Calculated properties

Crystal & Symmetry & System & Functional & Remark & Result \\
\hline
AlCl2I* → AlCl2* + I* step on a η2-CuAl(001) slab with Al/Cu termination, Miller indices referred to axes b < c < a & - & - & harmonic transition-state theory on optB88-vdW//rev-vdW-DF2 & the same calculation in rev-vdW-DF2 missed its lab check on barriers & log₁₀ of the forward rate constant k$_f$ (s⁻¹) at 200 °C 9.4; log₁₀ of the forward rate constant k$_f$ (s⁻¹) at 300 °C 10.1; log₁₀ of the forward rate constant k$_f$ (s⁻¹) at 400 °C 10.5; log10 of the reverse rate constant in s⁻¹ at 300 °C, per site at unit coverages 9.8; log10 of the reaction probability per incident gas molecule at 300 °C 0.0 \\
amorphous In-Ga-Zn-O (In:Ga:Zn = 4:1:1) & - & In atom (bonded to 5 O at 2.09 to 2.18 Å), non-defective cell, melt-quench realization 5 & r²SCAN & such values missed their lab check, which had only other elements; a learned potential made the glass & QCC C_Q for In-115 258 MHz; EFG asymmetry parameter η 0.31 \\
ZnO & - & complex of a N dopant on an O site and a Zn interstitial, charge +1, C1 symmetry, atom: the defect's N, with 5 Zn as neighbours & r²SCAN & - & Einstein wavenumber ν̃_E in the stiffest direction with the remaining atoms held fixed 620 cm⁻¹; Einstein-oscillator wavenumber ν̃_E for one atom vibrating along its second-stiffest axis in an otherwise rigid lattice 558 cm⁻¹; ν̃_E (softest axis, all other atoms fixed) 496 cm⁻¹ \\
the gas-phase abstraction Ir(Me-amd)(CO)2 + O → Ir(CH3NC(CH3)NCH2)(CO)2 + OH & - & Me-amd: N,N'-dimethylacetamidinate & ωB97X-D3(BJ) & - & r(C–H) of the reacting bond in the first reactant 1.10 angstrom; Mayer bond order in reactant 1 of the C–H bond involved in the reaction 0.95; atomic charge of Ir in the first reactant from Hirshfeld population analysis 0.06 e; Hirshfeld charge q(C) at the first reactant's reaction site -0.07 e \\
Mo((CH3)3CN)2Cl2 adsorbed on Mo(110) precovered with 2.3 (CH3)3CN per nm² & - & in-plane cell area 1.75 nm² & rev-vdW-DF2 & it may split as it lands & minimum Mo(ads)-Mo(surf) bond distance 2.48 angstrom; shortest N-Mo distance (adsorbate N, surface Mo) 2.01 angstrom; shortest Cl-Mo distance (adsorbate Cl, surface Mo) 2.54 angstrom; length of the longest C-C bond within the adsorbed species 1.54 angstrom; intramolecular Mo–N bond length of the adsorbed species 1.94 angstrom; intramolecular C–N bond length of the adsorbed species 1.47 angstrom \\
fluorinated alpha-Al$_2$O$_3$(0001), 15.3 F/nm² & - & ligand transfer F* + SiH2Cl2 → Cl* + SiH2FCl, which hands Cl to a top Al atom (originally bonded to 3 O and 3 F), surface area of 1.37 nm² per cell & transition-state theory on ωB97M-V//r2SCAN+rVV10 & r2SCAN+rVV10 missed its lab check on barriers; a surface atom is also pulled from its site & log10 of the gas-surface reaction rate per open site in s⁻¹ at 1 Torr and 150 °C, gas phase as the initial state -31.3; log10 of the gas-surface reaction rate per open site in s⁻¹ at 1 Torr and 250 °C, gas phase as the initial state -25.0; log10 of the gas-surface reaction rate per open site in s⁻¹ at 1 Torr and 350 °C, gas phase as the initial state -20.7; log10 k$_{ads}$→TS (s⁻¹) at 150 °C, adsorbed state as reactant -23.3; log10 k$_{ads}$→TS (s⁻¹) at 250 °C, adsorbed state as reactant -16.6; log10 k$_{ads}$→TS (s⁻¹) at 350 °C, adsorbed state as reactant -12.0 \\
Al-terminated NiAl(100) under thermal ALD of NiAl with Ni(EtCp)2 and Al(C$_2$H$_5$)$_3$ pulses in that sequence & - & doses: 10 Pa for 2 s then 100 Pa for 10 s, with 5 s purges & a mean-field microkinetic model on RPBE//rev-vdW-DF2 (worse than guessing on published processes) & this model missed its lab check; the model has no sink for the precursor's carbon, so any that stays limits growth; the cycles deposit an excess of the co-reactant's metal, with solid Al4C3 favoured; the co-reactant alone keeps depositing its own metal & net growth per cycle (GPC) of Al at 300 °C 8.5 atoms/nm²; net growth per cycle (GPC) of Ni at 300 °C 0.00 atoms/nm² \\
Ga7AlAs8 & F-43m & Mn on Ga's site, an ordered alloy, on the 4a site with 4 As neighbours at a mean 2.46 Å & DD-RSH-CAM & spin-orbit coupling matters here, and is left out; may be too deep; less sure for a partly filled d or f shell; this method missed its lab check & acceptor ionization energy (0/-1) 0.29 eV; (0/-1) charge transition level below the CBM 1.42 eV \\
zinc-blende BAs & - & Au dopant on a B site, Δμ$_i$ = 0 for all elements, relative to the elemental phases & r2SCAN with HSE06 band edges & not converged with the cell's size; not checked against measurements & E$_{form}$ (E$_F$ at midgap) 3.83 eV; q minimizing the formation energy E$_f$(q) at E$_F$ = E$_g$/2 above the VBM 0.00 e \\
bixbyite In2O3 & Ia-3 & interstitial C, charge +4 & r²SCAN & - & on-site force constant of C along the softest direction 22.1 eV/Å²; on-site force constant of C along the intermediate principal axis 71.2 eV/Å²; maximum principal value of the onsite force-constant tensor Φ$_{ii}$ of the carbon atom 74.9 eV/Å² \\
interstitial O near the interface of HfSiO4 on Si(001) & - & 0.5 Å into the Si from interface 2, the lower (001) face of Si against HfSiO4, bonded to 3 Si at charge +2, bonded to 2 Si at charge -2 & TASK & one site in one model; a metastable level in HSE06; its rebonding leaves an atom further out short of a bond; the same calculation in HSE06 missed its lab check & -1/-2 trap level above the silicon valence band edge 0.80 eV \\
unsupported 8-cation-layer (101) slab cleaved from ferroelectric o-HfO$_2$ (Pca21) & - & polar axis [001], F-substituted surfaces, 2 O per 36 Å² on each face exchanged for 2 F apiece & PBEsol on r2SCAN+rVV10 geometries & not checked against measurements; includes the effect of the field from its faces' net charge; the bare film is only metastable; it may have no barrier to the lower form; only metastable & E(products) − E(reactants) per O replaced by 2 F when the clean slab reacts with HF and liberates H$_2$O -2.439 eV \\
Si & - & substitutional Be, charge -1, spin 1/2, about Cs symmetry, nucleus: Si with 4 Si at 2.36 to 2.37 Å, 3.91 Å from the atom with the most spin, mean of 2 alike & PBEsol on HSE06 geometries & probably depends on the cell's size; the isotropic part lacks core polarization & ²⁹Si isotropic hyperfine coupling constant -5.69 MHz; ²⁹Si anisotropic HFCC A$_{aniso}$ (A∥ = A$_{iso}$ + 2A_aniso) -3.15 MHz \\
MgO & - & Hf dopant on a Mg site, in the q = +2 charge state & PBEsol (partly with r2SCAN force constants) + T-matrix & not checked against measurements; the defect's scattering is probably a little low; a charged defect's resonance can depend on the cell's size & lowest phonon scattering resonance frequency (sharp or broad) from phase-shift analysis 3.9 THz \\
C & Fd$\bar{3}$m & Sn substituting for C at the 30° Shockley partial, Burgers vector 1/6⟨112⟩, line along ⟨110⟩, glide plane (111), core structure: glide set, with its core atoms paired along the line, one defect per 10.1 Å of line & HSE06 on r2SCAN geometries & the same calculation in r2SCAN missed its lab check in Si & binding energy to the dislocation in charge state 0 (positive = attractive) 3.37 eV \\
Si2H6 adsorbed on Si-terminated MnP-type RhSi(011) (axes b < a < c) precovered with 4.4 PF3 per nm² & - & 1.58 nm² cell & rev-vdW-DF2 & this method missed its lab check on clean surfaces; an adsorbed state may be short-lived; it binds differently on the clean surface & coverage-induced change in adsorption energy from the clean surface (positive if weaker) 0.53 eV \\